Simulation summary

Formula; Symmetry; Functional; Remark; B_0 [GPa]
V2AgO6; P-1; PET-OMat-S (machine-learned potential); -; 41
K2PdS2; Cmc21; DFT (r2SCAN); -; 37
rhombohedral CdHg3Te4; R3m, #160; PET-MAD-S 1.6+D3(BJ) (machine-learned potential); -; 41
tetragonal Al2As2Ga3Sb3; I-4m2, #119; MACE-MPA-0 (machine-learned potential); -; 54
Ga6N4PAs; P3m1; SevenNet-0 (machine-learned potential); doubtful: it relaxed to a cell whose proportions differ from the given one's by over 8%; 109
orthorhombic AuCuS; Cmcm, #63; PET-OMAD-S (machine-learned potential); -; 68
tetragonal LaMnPb2Ti; I-4m2, #119; DFT (r2SCAN); "not the ground state; doubtful"; 64
cubic MnRh2S4; Fd-3m, #227; vdW-DF2; -; 79
orthorhombic Ag5Mn; Cmmm, #65; DFT-PBEsol; -; 117
tetragonal FeMn2Pd2Pt; P4mm, #99; MACE-MPA-0 (machine-learned potential); not the ground state; 158
monoclinic F6In2Ti; C2/m, #12; PET-OMat-S (machine-learned potential); -; 12
Zn6S3Se2Te; R3m; PET-OMat-S (machine-learned potential); -; 58
orthorhombic CaO4SiSr; Cmcm, #63; DFT (r2SCAN); -; 153
In2GaAlN4; P3m1; PET-OMAD-S (machine-learned potential); -; 153
Ag4IrCu3; C2/m; SevenNet-0 (machine-learned potential); -; 117
tetragonal Mg4Ni3Pd3Ta2; P4/mmm, #123; DFT-PBEsol; -; 124